Simulation summary

r2SCAN+rVV10 predicts that an m-HfO2 (111) slab in vacuum (P21/c, 5 cation layers) (with 1 H2O taken up on each face per 49 Å² cell) (remark: not checked against measurements; sensitive to the arrangement of H; the k-mesh can miss a band edge) has a mean electron affinity χ of the two faces, referenced to the bulk conduction band minimum of 2.57 eV. r2SCAN with semicore states gives an O atom (bonded to 2 In, 1 Ga and 1 Zn at 1.89 to 2.16 Å) in InGaZnO4 (amorphous, low density, 5.53 g/cm³) (defect-free, quenched sample 4) (remark: such values missed their lab check; a learned potential made the glass) a nuclear quadrupole coupling constant C_Q of ¹⁷O of 0.78 MHz. ωB97M-V//r2SCAN+rVV10 predicts that O3 adsorbed on amorphous SiO2 with 2.1 OSiMe3 and 2.1 OH per nm² (coverage 0.69 per nm², intact) (remark: not checked against measurements; one small patch, and a learned potential made the glass; the surface is metastable, as it has a lower form; at best metastable, as a reacted form is lower in r2SCAN+rVV10) has an adsorption energy E_ads (negative = exothermic) of -0.28 eV. PBE0-D3(BJ) predicts that the gas-phase reaction Zr(NMe2)3(OPh) → Zr(NMe2)3 + OPh (remark: not checked against measurements) has an enthalpy of bond dissociation at 298 K of 410.3 kJ/mol and a molar reaction entropy Δ_rS_m at 298 K and 1 bar of 165 J/(mol K). r2SCAN molecular dynamics predicts that the recoil ejection of SiF from the surface of H/Si(100)-(2×1) (1 H per dimer atom, then H → F at 1.7 nm⁻²) (kick along the outward normal to the group SiF as a whole, which has 3 Si-Si bonds to the surface and whose Si lies 1.51 Å below the highest atom, 1.18 nm² cell at 0 K) (remark: this method missed its lab check on differences between elements' cohesive energies; the threshold for a recoil of one of its atoms alone could be quite different) has a threshold recoil energy of 8.46 eV and a recoil threshold energy normalised by the frozen-atom removal energy of 1.32. HSE06 + Boltzmann transport with a constant mean free path predicts that HfOs2 Laves phase (r2SCAN structure) (remark: the same calculation in r2SCAN missed its lab check) has an ordinary low-field Hall coefficient RH for B ∥ a at 295 K (negative for electrons) of 0.440 ×10⁻¹⁰ m³/C, a weak-field ordinary Hall constant at 295 K for a c-axis field (positive if hole-like) of -3.55 ×10⁻¹⁰ m³/C and an orientation-averaged normal Hall coefficient at 295 K (low field, negative for n-type conduction) of -0.891 ×10⁻¹⁰ m³/C. GGA-PBEsol predicts that brittle cleavage along a (110) sheet of Sb solutes occupying Fe lattice sites in iron in Im-3m (4.55 Sb per nm² or 1 per 4 primitive cells of the plane, neutral cell, cut between atomic planes 1.97 Å apart) (remark: not checked against measurements) has a change in rigid work of separation per Sb atom relative to the pure crystal of -1.81 eV, a critical cleavage stress σc for rigid separation of 32.4 GPa and a relative shift of the maximum traction from the pure-crystal value of -19.9 %. r2SCAN with HSE06 band edges predicts that P on O's site in HfZrO4 in Cmmm (on the 4g site with 1 Hf + 2 Zr neighbours at a mean 2.10 Å) (remark: a further charge may be stable; this method missed its lab check) has a max. stable charge state q of 5 e and a q_min (lowest stable charge state) of -1 e. r2SCAN ΔSCF on r2SCAN+rVV10 geometries gives an N atom (bonded to 2 C and Si, and to Mo of the surface; one of 2 alike) of intact adsorbed SiMe2(NMe2)2 on Mo(110)-(2×1) with 0.5 ML of O in threefold hollow sites (coverage 0.89 per nm²) (remark: its lab check passed, but had no case like this) a N 1s core-level binding energy relative to EF (calibrated against one experimental peak) of 398.61 eV. transition-state theory on optB88-vdW//r2SCAN+rVV10 gives the reaction [C2H3O2]* + MoCl5 → Cl* + [C2H3O2]MoCl4* at a full inhibitor layer of acetic acid (bound by AcOH + OH* → C2H3O2* + H2O; 4.5 per nm²), less one molecule per cell, on hydroxylated m-ZrO2(-111) with 4.5 bridging OH/nm² (1.33 nm² cell, gas at 10 Pa) (remark: not checked against measurements; from a constrained structure, not a true saddle; the true top may be higher; with estimated vibrations) a base-10 logarithm of the unimolecular rate constant from the adsorbed state in s⁻¹ at 400 °C of 12.4. HISS + transition-state theory with r2SCAN prefactors predicts that V_O in a-In-Ga-Zn-O (In:Ga:Zn = 10:1:1) (177-atom sample no. 2) (remark: a learned potential made the glass; not checked against measurements; the highest saddle's energy is only estimated) has a log10 diffusion coefficient (cm²/s) of the defect with charge +2 at T = 100 °C of -21.0, a log10 diffusion coefficient (cm²/s) of the defect with charge +2 at T = 200 °C of -17.0, a log10 diffusion coefficient (cm²/s) of the defect with charge +2 at T = 300 °C of -14.4 and a log10 diffusion coefficient (cm²/s) of the defect with charge +2 at T = 400 °C of -12.6. r2SCAN on HSE06 geometries gives V_Si in β-silicon nitride (charge 0, spin 1, about Cs symmetry, nucleus: N with 3 Si at 1.74 Å, 2.79 Å from the atom with the most spin, mean of 2 alike) a ¹⁴N quadrupole coupling constant e²qQ/h of -2.17 MHz and a spin-up minus spin-down electron count in the atom's Voronoi cell of 0.035 electrons. r2SCAN+rVV10 predicts that the reaction Si-H* + ZnEt2 → Si-ZnEt* + C2H6 (ligand exchange on a hydrogen-ended surface) on hydrogen-terminated (100) surface of Si0.5Ge0.5 (2×1 reconstruction, one H per dimer atom) (1.22 nm² cell) (remark: not checked against measurements; one random arrangement of the alloy) has an activation energy from the adsorbed state of 1.30 eV, a transition state energy with respect to the isolated reactants of 0.75 eV, a ΔE‡_rev (adsorbed products) of 2.11 eV and an overall activation energy, largest rise from any state to a later one, with desorption included of 1.30 eV. r²SCAN gives SnO2 (P42/mnm) with Bi on 2.08% of the Sn sites (5.7×10²⁰ cm⁻³) (periodic array of neutral dopants, at the undoped r2SCAN lattice, site symmetry mmm) (remark: not checked against measurements) a mean bond distance between the bismuth atom and its first neighbours of 2.175 Å, a minimum nearest-neighbour distance of Bi of 2.154 Å, a longest bond distance from Bi to its first coordination shell of 2.185 Å, a Bi displacement from the substitutional site of 0.00 Å, a net magnetic moment per dopant of 0.93 Bohr magnetons and an average first-nearest-neighbor (1NN) distance at the host site prior to substitution of 2.064 Å. ωB97X-D3(BJ) gives gaseous SnH2F⁺ (singlet, cation of: fluorodihydridotin) a Sn partial atomic charge (Hirshfeld) of 1.11 e, a Hirshfeld charge q(H) per atom of 0.05 e and a F partial atomic charge (Hirshfeld) of -0.21 e. PBE0-D3(BJ)//ωB97X-D3(BJ) gives the electron-attachment-induced cleavage of vapor-phase SbClBr into neutral SbCl and the atomic bromine anion (remark: not checked against measurements) a thermochemical threshold Eth(0 K) of -0.51 eV. LAK on r2SCAN geometries predicts that a Zn atom (bonded to 4 O; 3.66 Å from the defect) at an O vacancy holding one H (charge +1; as H on metal; the missing O was bonded to 1 In, 1 Ga and 2 Zn; nearest metals Ga at 1.7 Å, In at 2.2 Å, Zn at 2.9 Å, Zn at 3.0 Å and Zn at 3.0 Å) in amorphous In-Ga-Zn oxide (In:Ga:Zn = 3:1:2) (remark: such values missed their lab check; a learned potential made the glass; includes a lasting rearrangement of the glass) has a nuclear quadrupole coupling constant C_Q of ⁶⁷Zn of 17.8 MHz. ωB97M-V//ωB97X-D3(BJ) predicts that the gas-phase dissociative ionization e⁻ + SnCl4(NMe3) → SnCl4⁺ + NMe3 + 2 e⁻ (remark: not checked against measurements) has a thermochemical threshold Eth(0 K) of 12.07 eV. ωB97M-V/SMD//B3LYP-D4 gives Si–N bond cleavage in Si(OH)3-NHCH3 (a cluster model of SiCN) by HF together with H3O⁺ in aqueous solution (3 further explicit waters, etchant at 1 mol/L, its parts already together, associative path) (remark: this method missed its lab check; ωB97M-V's Si-N barriers are far below those from measured etch rates) a contribution of the gas-phase electronic energy to Δ‡G at T = 25 °C of 17.1 kJ/mol, a continuum solvation contribution to the Gibbs energy of activation at 25 °C of 29.3 kJ/mol, a zero-point correction to the Gibbs free energy barrier at 25 °C of -9.5 kJ/mol, a thermal enthalpy correction to ΔG‡ (excluding ZPE) at 25 °C of 1.4 kJ/mol and an entropic component of the activation free energy (−TΔS, 25 °C) of -2.0 kJ/mol. binary-encounter-Bethe (BEB) theory on Hartree-Fock orbitals with an ωB97M-V threshold predicts that gaseous ZnFBr (name: bromofluorozinc) (remark: not checked against measurements) has a total electron impact ionisation cross-section at 12 eV of 0.193 Å², a total electron impact ionisation cross-section at 15 eV of 1.08 Å², a total electron impact ionisation cross-section at 20 eV of 2.70 Å², a total electron impact ionisation cross-section at 30 eV of 4.88 Å², a total electron impact ionisation cross-section at 50 eV of 6.76 Å² and a total electron impact ionisation cross-section at 70 eV of 7.25 Å². DD-PBE0 on HSE06 geometries gives the O_i-Si_In complex in bixbyite indium oxide in Ia-3 (charge 0, spin 1/2, on the In site with 6 O at a mean 2.19 Å, about C1 symmetry, nucleus: In with 6 O at 2.09 to 2.29 Å, 2.25 Å from the atom with the most spin) (remark: this charge is never the stable one; the isotropic part lacks core polarization) a Fermi contact hyperfine parameter a of ¹¹⁵In of -71.4 MHz and an anisotropic ¹¹⁵In hyperfine interaction constant b (A∥ = a + 2b) of -2.34 MHz. optB88-vdW//rev-vdW-DF2 gives the surface reaction Ru(CH3)(ads) + H(ads) → Ru(ads) + CH4(ads) on Ru(0001) (remark: this method puts whole depositions too far uphill) a ΔE_rxn (species adsorbed separately) of 0.33 eV. optB88-vdW//rev-vdW-DF2 predicts that HCOOH* → COOH* + H* on Rh(111) (remark: not checked against measurements) has a ΔE_rxn (species adsorbed separately) of -0.50 eV. harmonic transition-state theory on optB88-vdW//rev-vdW-DF2 predicts that the reaction CH3Cl* → CH3* + Cl* on Al/Ni-terminated NiAl(110) (remark: the same calculation in rev-vdW-DF2 missed its lab check on barriers) has a log10(kf/s⁻¹) at 200 °C of 5.6, a log10(kf/s⁻¹) at 300 °C of 7.0, a log10(kf/s⁻¹) at 400 °C of 8.0, a base-10 logarithm of the per-site reverse rate constant in s⁻¹ at 300 °C and unit coverages of 1.5 and a log10 of the reaction probability per gas-surface collision at 300 °C of -4.6.